With r2SCAN meta-GGA, we obtain for TaRh4Zn3 (P4/mmm) a bare conduction-electron plasma energy E<sub>p</sub> of 3.68 eV, a lowest unscreened intraband plasma energy over electric-field directions of 3.49 eV, an energy of the lowest plasmon mode of 15.09 eV, a percentage of solar radiation absorbed by an opaque slab of 46 %, a T<sub>lum</sub> (film thickness 10 nm) of 17 % and a hyperbolic bandwidth of 0.00 eV.

With r2SCAN meta-GGA, we obtain for Hf6NbAl5 (Cmmm) a bare conduction-electron plasma energy E<sub>p</sub> of 2.67 eV, a lowest unscreened intraband plasma energy over electric-field directions of 2.40 eV, an energy of the lowest plasmon mode of 17.07 eV, a −ε′/ε″ (633 nm) of 0.01, a percentage of solar radiation absorbed by an opaque slab of 41 % and a T<sub>lum</sub> (film thickness 10 nm) of 19 %.

With r2SCAN meta-GGA, we obtain for SrAu2Zn6 (P4/mmm) a bare conduction-electron plasma energy E<sub>p</sub> of 7.08 eV, a lowest unscreened intraband plasma energy over electric-field directions of 5.42 eV, an energy of the lowest plasmon mode of 10.30 eV, a −ε′/ε″ (633 nm) of 0.43, a percentage of solar radiation absorbed by an opaque slab of 23 % and a T<sub>lum</sub> (film thickness 10 nm) of 15 %.

Calculations on hexagonal SrMg<sub>3</sub>Rh<sub>2</sub> (P6/mmm) with r2SCAN meta-GGA yield a bare conduction-electron plasma energy E<sub>p</sub> of 3.86 eV, a lowest unscreened intraband plasma energy over electric-field directions of 2.84 eV, an energy of the lowest plasmon mode of 6.65 eV, a −ε′/ε″ (633 nm) of 0.18, a percentage of solar radiation absorbed by an opaque slab of 40 % and a T<sub>lum</sub> (film thickness 10 nm) of 33 %.

Calculations on Ir6InB5 (C2/m) with r2SCAN meta-GGA yield a bare conduction-electron plasma energy E<sub>p</sub> of 3.20 eV, a lowest unscreened intraband plasma energy over electric-field directions of 3.09 eV, an energy of the lowest plasmon mode of 23.78 eV, a percentage of solar radiation absorbed by an opaque slab of 47 %, a T<sub>lum</sub> (film thickness 10 nm) of 23 % and a hyperbolic bandwidth of 0.00 eV.

Calculations on tetragonal Ca<sub>2</sub>MgAg<sub>3</sub>Zn<sub>4</sub> (P-4m2) with r2SCAN meta-GGA yield a bare conduction-electron plasma energy E<sub>p</sub> of 5.90 eV, a lowest unscreened intraband plasma energy over electric-field directions of 5.14 eV, an energy of the lowest plasmon mode of 9.82 eV, a −ε′/ε″ (633 nm) of 2.4, a percentage of solar radiation absorbed by an opaque slab of 18 % and a T<sub>lum</sub> (film thickness 10 nm) of 41 %.

With r2SCAN meta-GGA, we obtain for BaYPt2 (P4/mmm) a bare conduction-electron plasma energy E<sub>p</sub> of 4.75 eV, a lowest unscreened intraband plasma energy over electric-field directions of 3.84 eV, an energy of the lowest plasmon mode of 10.41 eV, a percentage of solar radiation absorbed by an opaque slab of 47 %, a T<sub>lum</sub> (film thickness 10 nm) of 24 % and a hyperbolic bandwidth of 0.00 eV.

Calculations on PrRuSn (Pnma) with r2SCAN meta-GGA yield a bare conduction-electron plasma energy E<sub>p</sub> of 2.60 eV, a lowest unscreened intraband plasma energy over electric-field directions of 1.91 eV, an energy of the lowest plasmon mode of 14.67 eV, a percentage of solar radiation absorbed by an opaque slab of 48 %, a T<sub>lum</sub> (film thickness 10 nm) of 26 % and a hyperbolic bandwidth of 0.00 eV.